DFT (r2SCAN) predicts that an N vacancy near the interface of HfO2 on GaN(0001) (1.5 Å into the GaN from interface 1, the Ga face, (0001), of GaN against HfO2, at a site bonded to 4 Ga, Fermi level at the VBM of GaN, against N2 molecules) (remark: one site in one model; the defect moves or rebonds away from this site; includes a wider rearrangement of the stack; not checked against measurements) has a formation energy (charge +2) of -1.05 eV and a formation energy (charge +1) of -0.10 eV.
DFT (r2SCAN) predicts that C occupying one Si site near the interface between (11-20)-oriented 4H-SiC and its SiO2 overlayer (2.0 Å into the amorphous SiO2 from interface 2, at a site bonded to 1 C + 3 O, Fermi level at the VBM of 4H-SiC, against graphite and Si) (remark: one site in one model; includes a wider rearrangement of the stack; its depth differs with its charge; not checked against measurements) has a formation energy (charge +2) of 6.70 eV.
optB88-vdW//rev-vdW-DF2 predicts that SiH3 on the Ni/Si-terminated (111) surface of NiSi at an initial Cl coverage of 6.9 atoms nm⁻² (slab cell with a surface area of 1.16 nm²) (remark: the same calculation in rev-vdW-DF2 missed its lab check on clean surfaces) has a formation energy (against SiH4(g) and H2(g)) of -0.39 eV and a change in adsorption energy from the clean surface (positive if weaker) of 0.50 eV.
rev-vdW-DF2 predicts that NH2 on Ir(111) in the presence of preadsorbed Cp (1.9 × 10¹⁴ cm⁻²) (slab cell with a surface area of 1.61 nm²) (remark: this method missed its lab check on clean surfaces; the layer rearranges into a lower form than its reference) has a formation energy (against NH3(g) and H2(g)) of -0.21 eV.
optB88-vdW//rev-vdW-DF2 gives adsorbed SiH3SiH2SiH2 on Si-terminated Mo3Si(110) carrying 5.9 pre-adsorbed I per nm² (slab cell with a surface area of 1.35 nm²) (remark: the same calculation in rev-vdW-DF2 missed its lab check on clean surfaces) a formation energy (against SiH4(g) and H2(g)) of 0.24 eV.
DD-PBE0 gives O_i in a-InGaZnO4 (site hosting a peroxide anion at net defect charge 0, cation–O distances 1.88 Å (Ga) and 2.07 Å (Zn) for one atom, 2.00 and 2.22 Å (both Zn) for the other, electron chemical potential at the CBM, ½O2 reference state) (remark: a learned potential made the glass; not checked against measurements, and a related check on crystals missed; a single hole may be bound too weakly; one site in one model; includes a lasting rearrangement of the glass; a lower form of another sort isn't counted) a formation energy (charge -1) of -0.07 eV.
HISS gives Ga on As's site near the interface of Al2O3 on cation-terminated In0.5Ga0.5As(001) (4.7 Å into the In0.5Ga0.5As from interface 2, the lower cation-terminated (001) face of In0.5Ga0.5As against Al2O3, at a site bonded to 2 Ga + 2 In, Fermi level at the VBM of In0.5Ga0.5As, against α-Ga and grey As) (remark: one site in one model; not converged with the cell's size; a hybrid's energy for a metal is a doubtful reference; not checked against measurements) a formation energy (charge +2) of 2.47 eV and a formation energy (charge 0) of 2.40 eV.
rev-vdW-DF2 gives cyclo-C(CH3)CH2CH2CHCH adsorbed on Rh(100) (remark: this method missed its lab check) a formation energy (against CH4(g) and H2(g)) of 3.78 eV.